{"compound": "Na4SrSI4", "space_group": "Pmmn, #59", "system": "ion: Na, by: vacancy, directions: 1", "method": "a learned potential (on structures that it relaxed and DFT didn't)", "migration barrier for Na by vacancies along the easiest path, by a learned potential [eV]": 0.49}